compound, symmetry, case, theory, result
HfZr5C4, C2/m, interstitial Na, r²SCAN, E_bind (single Na interstitial) -4.91 eV; insertion voltage for a single Na atom -4.91 V; excess volume of the cell with one added Na atom over the pristine cell 13.9 Å³; M_tot(host cell + one Na atom) − M_tot(host cell) 0.00 Bohr magnetons
MoSI, "F-43m, cubic", neutral Mo monovacancy, r²SCAN+rVV10, vacancy-induced change in total magnetic moment 0.00 Bohr magnetons